r2SCAN+rVV10 run on MoNi₂(101̄1) surface [P6/mmm], thickness t = 10.2 Å finished: near-Fermi-level density of states (DOS, window half-width ≈ 0.2 eV) = 0.941 states/eV per atom
rVV10 run on epsilon-indium monoselenide, substitutional Na impurity at the Se site (site 2 of 2), 1 out of 16 (remark: doubtful) finished: net spin magnetization integrated over the cell = 0.329 μB, largest local magnetic moment (spin contribution) = 0.023 μB
DFT (PBEsol) run on LiCNS [Pnma], neutral Li vacancy, 32-atom supercell, referenced to the pure elements finished: formation enthalpy = 3.57 eV
r2SCAN meta-GGA run on Y₄N₂STe₂ [C2/m], neutral Te vacancy, periodic cell with 27 atoms (remark: doubtful: the moment doesn't fit the electron count, so bands are partly filled on this k-mesh) finished: calculated largest energy gap near the Fermi level = 0.916 eV, calculated ε(lowest unoccupied) − ε(highest occupied) = 0.000 eV
HSE06+D3(BJ) run on ruthenium diselenide [C2/m], substitutional Nb impurity at the Ru site, 1 out of 12 finished: calculated largest energy gap near the Fermi level = 0.405 eV, calculated ε(lowest unoccupied) − ε(highest occupied) = 0.000 eV [experiment: undoped RuSe2 (Pa-3): band gap = 0.9 eV]
DFT (PBEsol) run on YAu2Al4Si [P4/nmm], neutral Au-on-Si antisite, 32-atom cell finished: near-Fermi-level density of states (DOS, window half-width ≈ 0.4 eV) = 0.265 states/eV per atom
SevenNet-0 (machine-learned potential) run on LaZn4 [Cmcm], neutral Zn vacancy (site 3 of 3), 30-atom cell, Zn-rich (remark: doubtful: it relaxed to a cell whose proportions differ from the given one's by over 8%) finished: formation enthalpy = 0.79 eV
MS1 run on Sc3Hf9Al22Ga2 [P1], far pair finished: near-Fermi-level density of states (DOS, window half-width ≈ 0.4 eV) = 0.346 states/eV per atom
r2SCAN meta-GGA run on Ti₅Co₂ [C2/c], neutral Co self-interstitial, periodic cell with 28 atoms finished: largest displacement magnitude among host-lattice atoms = 0.713 Å
HISS run on Y₈InSe₄(1 0 1) surface [I4/m], thickness t = 7.5 Å finished: near-Fermi-level density of states (DOS, window half-width ≈ 0.2 eV) = 0.512 states/eV per atom
DFT-LDA run on In₃Al₃PAs₅ [R3], neutral In vacancy, periodic cell with 24 atoms (remark: doubtful: the moment doesn't fit the electron count, so bands are partly filled on this k-mesh) finished: net spin magnetization integrated over the cell = 0.736 μB, largest local magnetic moment (spin contribution) = 0.197 μB
DFT (PBEsol) run on MgLa₇ [Fm3̄m], neutral Mg vacancy, periodic cell with 32 atoms finished: near-Fermi-level density of states (DOS, window half-width ≈ 0.4 eV) = 1.413 states/eV per atom
PET-OMat-S (machine-learned potential) run on strontium thiogallate [I422] finished: Hill shear modulus = 20.63 GPa, Young's modulus (Voigt–Reuss–Hill average) = 51.75 GPa, C11 = 53.20 GPa, C12 = 23.74 GPa, C13 = 16.29 GPa, C33 = 106.3 GPa
GAM run on AgZnPS4 [I-4] (remark: doubtful: it includes the strain energy of another functional's geometry) finished: E_f = -0.36 eV/atom
rVV10 run on Nb₃S₄ [P3̄m1], substitutional Sb impurity at the Nb site (site 1 of 2), 1 out of 12 finished: energy of substitution = 3.99 eV
HSE06 hybrid DFT run on MgCd₂HgTe₄ [Amm2], neutral Te vacancy (next to 2 Cd and 2 Mg), 32-atom supercell, referenced to the pure elements (remark: doubtful: it includes the strain energy of another functional's geometry) finished: formation enthalpy = 3.22 eV
r2SCAN meta-GGA run on Mg₂AgGaSe₄ [I4̄2m] finished: median photon energy hν for optical transitions = 6.066 eV
DFT-LDA run on MoNiCu(112̄0) surface [P6̄m2], thickness t = 6.1 Å finished: calculated band gap = 0.00 eV
r2SCAN+rVV10 run on L21 ScNi₂Ga(1 1 0) surface, thickness t = 6.3 Å finished: E_vac − E_F = 4.12 eV
r2SCAN meta-GGA run on Ba₃Ti₂PbO₉ [P3̄m1], substitutional Cl impurity at the O site (next to 2 Ti), 1 out of 18 (remark: doubtful: it includes the strain energy of another functional's geometry) finished: energy of substitution = 2.45 eV
r2SCAN meta-GGA run on Bi₂In₂Sb₂Te₉, substitutional Mg impurity at the Bi site in a sheet, 1 out of 4 (remark: doubtful) finished: E_vac − E_F = 5.27 eV
r2SCANh run on Zn₃S₂Te [Cc], substitutional As impurity at the S site (site 1 of 2), 1 out of 12 finished: calculated largest energy gap near the Fermi level = 1.934 eV, calculated ε(lowest unoccupied) − ε(highest occupied) = 0.000 eV
r2SCAN meta-GGA run on orthorhombic potassium niobium oxide, substitutional Hf impurity at the K site, doped with 25% hafnium (remark: doubtful: the moment doesn't fit the electron count, so bands are partly filled on this k-mesh) finished: net spin magnetization integrated over the cell = 1.25 μB, largest local magnetic moment (spin contribution) = 0.176 μB
HSE06 hybrid DFT run on InAl₃P₃As [P1], substitutional Ga impurity at the Al site (site 2 of 3), 1 out of 12 finished: calculated largest energy gap near the Fermi level = 2.156 eV, calculated ε(lowest unoccupied) − ε(highest occupied) = 2.156 eV
DFT (PBEsol) run on MgZr₃Co₂(1 1 0) surface [P4/mmm], thickness t = 6.5 Å (remark: doubtful) finished: near-Fermi-level density of states (DOS, window half-width ≈ 0.2 eV) = 1.053 states/eV per atom
r2SCAN+D3(BJ) run on Sr₂AgCu₃As₄ [C222], substitutional Li impurity at the Cu site (4-fold site), 1 out of 9 finished: energy of substitution = -1.34 eV
DFT (PBEsol) run on Ba₂RuInO₆ [Fm3̄m], substitutional Sn impurity at the In site, 1 out of 4 (remark: not the ground state) finished: net spin magnetization integrated over the cell = 11.07 μB, largest local magnetic moment (spin contribution) = 1.562 μB
r2SCAN+SOC run on ordered Cd₀.₈Zn₀.₂Te(0 1 0) surface [Cm], thickness t = 6.8 Å (remark: doubtful: it includes the strain energy of another functional's geometry) finished: surface energy = 0.29 J/m²
r2SCAN meta-GGA run on LaZrPd₂Sb₂(112̄0) surface [P3̄m1], thickness t = 9.1 Å finished: nearest-neighbor distance averaged over all atoms = 2.770 Å, slab thickness d between the centres of the outermost atoms = 7.378 Å, minimum interatomic distance = 2.613 Å
r2SCAN meta-GGA run on Zr2Ni2GeSb [Fdd2], Hf substituting for Zr, 1 in 8 finished: energy of substitution = 0.26 eV
vdW-DF2 run on SrAuP [I4̄m2], neutral P vacancy, periodic cell with 30 atoms finished: near-Fermi-level density of states (DOS, window half-width ≈ 0.4 eV) = 0.230 states/eV per atom
HSE06 hybrid DFT run on Au₇Ag₂In₂(1 1 0) surface [C2/m], thickness t = 6.2 Å finished: calculated band gap = 0.00 eV